{"compound": "pyrochlore Lu2O7Sn2", "method": "r²SCAN", "high-frequency dielectric constant ε_∞": 4.06, "lowest zone-centre optical mode frequency [cm⁻¹]": 50, "highest phonon frequency at Γ with the non-analytical term correction [cm⁻¹]": 762}
{"compound": "ordered HfGa0.5Al0.5", "space_group": "Amm2, no. 38", "method": "r2SCAN, from the Fermi surface", "average plasma frequency ω_p [eV]": 5.12}
{"compound": "Au3Cu7Pt2Y", "space_group": "Imm2, no. 44", "method": "r²SCAN", "magnetization M [μB/atom]": 0.00}
{"compound": "CaNi9O10", "space_group": "P4/mmm, no. 123", "method": "r2SCAN+U+rVV10", "mean atomic volume [Å3/atom]": 9.5}